Computed values

Bi8CuAl7B16O48 (P1) by r2SCAN0 → volumetric mass density 4.50 g cm⁻³, energy relative to the most stable decomposition products 50 meV atom⁻¹
anti-Ruddlesden–Popper Ca4As2O (I4/mmm) by r²SCAN → volumetric mass density 3.43 g cm⁻³, energy relative to the most stable decomposition products -51 meV atom⁻¹, cohesive energy E_c 4.37 eV atom⁻¹
NbCuO3F (P-1) by r2SCAN+rVV10 → volumetric mass density 5.06 g cm⁻³, energy relative to the most stable decomposition products 19 meV atom⁻¹, cohesive energy E_c 5.71 eV atom⁻¹
AlGa3Ca3 (Imm2) by r²SCAN → volumetric mass density 3.44 g cm⁻³, energy relative to the most stable decomposition products 26 meV atom⁻¹, cohesive energy E_c 3.12 eV atom⁻¹, electronic DOS g(E_F) 0.43 per eV per atom
SmGaSb2 (C2221) by r2SCAN+rVV10 → volumetric mass density 7.42 g cm⁻³, energy relative to the most stable decomposition products 56 meV atom⁻¹, electronic DOS g(E_F) 0.20 per eV per atom; vs observed: density 7.467 g/cm³ (orthorhombic, single crystal, calculated from lattice parameters, X-ray)
Sr5B4TeO14 (P4/mnc) by r²SCAN → volumetric mass density 4.57 g cm⁻³, energy relative to the most stable decomposition products -3 meV atom⁻¹, cohesive energy E_c 5.93 eV atom⁻¹
Sn12HfBa3O16 (Pm) by r²SCAN → volumetric mass density 5.98 g cm⁻³, energy relative to the most stable decomposition products 216 meV atom⁻¹, cohesive energy E_c 4.78 eV atom⁻¹
HfSi2 (hafnium disilicide) (P6422) by r²SCAN → volumetric mass density 8.11 g cm⁻³, energy relative to the most stable decomposition products 112 meV atom⁻¹, cohesive energy E_c 5.69 eV atom⁻¹, electronic DOS g(E_F) 0.33 per eV per atom; vs observed: HfSi2 (C49, Cmcm): density 8.05 g/cm³ (X-ray density)
TaBaO3 (Pm-3m) by r2SCAN+rVV10 → volumetric mass density 8.95 g cm⁻³, energy relative to the most stable decomposition products 30 meV atom⁻¹, cohesive energy E_c 7.04 eV atom⁻¹, electronic DOS g(E_F) 0.23 per eV per atom
NaInAl2Te4 (I422) by r2SCAN+rVV10 → volumetric mass density 4.95 g cm⁻³, energy relative to the most stable decomposition products 17 meV atom⁻¹, cohesive energy E_c 3.29 eV atom⁻¹
AuReNb6 (Pm-3) by r²SCAN → volumetric mass density 11.16 g cm⁻³, energy relative to the most stable decomposition products 7 meV atom⁻¹, cohesive energy E_c 6.37 eV atom⁻¹, electronic DOS g(E_F) 0.80 per eV per atom
Mo3Al2N (P4132) by r²SCAN → volumetric mass density 7.46 g cm⁻³, energy relative to the most stable decomposition products 397 meV atom⁻¹, cohesive energy E_c 5.13 eV atom⁻¹, electronic DOS g(E_F) 0.76 per eV per atom
AgPd2Li (I4/mmm) by r²SCAN → volumetric mass density 9.08 g cm⁻³, energy relative to the most stable decomposition products 29 meV atom⁻¹, cohesive energy E_c 3.41 eV atom⁻¹, electronic DOS g(E_F) 0.27 per eV per atom
BaSnF6 (barium hexafluorostannate) (R-3) by r²SCAN → volumetric mass density 5.25 g cm⁻³, energy relative to the most stable decomposition products -106 meV atom⁻¹, cohesive energy E_c 4.66 eV atom⁻¹
NbLaN2 (P63/mmc) by r²SCAN → volumetric mass density 8.01 g cm⁻³, energy relative to the most stable decomposition products 114 meV atom⁻¹, cohesive energy E_c 6.33 eV atom⁻¹, electronic DOS g(E_F) 0.11 per eV per atom
Ga2BiS4 (P4/nnc) by r²SCAN → volumetric mass density 4.52 g cm⁻³, energy relative to the most stable decomposition products -34 meV atom⁻¹, cohesive energy E_c 3.52 eV atom⁻¹